Computed values

monoclinic CsBiSc2Se6 in Cm was studied in HSE06+D3, where its enthalpy of formation equals -1.32 eV per atom.
Within r2SCAN+U, triclinic K2CoPdF6 in P-1 is found to have an enthalpy of formation of -2.41 eV per atom.
Within r2SCAN+U+rVV10, monoclinic K3Ni4Cr2F18 in C2 is found to have an enthalpy of formation of -2.64 eV per atom.
Within r2SCAN+rVV10, hexagonal magnesium chloride hydroxide in P63mc is found to have an enthalpy of formation of -2.06 eV per atom. In experiments on Mg(OH)Cl (phase not stated), the formation enthalpy is -191.3 kcal/mol (298 K).
orthorhombic NaTiVO5 in Pmn21 was studied in r2SCAN+rVV10, where its enthalpy of formation equals -2.78 eV per atom.
monoclinic PbLa4I5 in C2/m was studied in PBE, where its enthalpy of formation equals -1.22 eV per atom.
Fe6GeAs2 in P-62m was studied in PBE, where its enthalpy of formation equals -0.04 eV per atom.
Within r2SCAN, orthorhombic FeAlO3 is found to have an enthalpy of formation of -2.47 eV per atom.
Within r2SCAN, cubic Cs2NaGaBr6 in Fm-3m is found to have an enthalpy of formation of -1.57 eV per atom.
Cs6V2Cl5F7 in P4/mmm was studied in r2SCAN+U, where its enthalpy of formation equals -2.71 eV per atom.
Within r2SCAN, monoclinic Ho2HgO4 in C2/m is found to have an enthalpy of formation of -2.93 eV per atom.
Within PBE, Ti2NbAl in Fm-3m is found to have an enthalpy of formation of -0.22 eV per atom.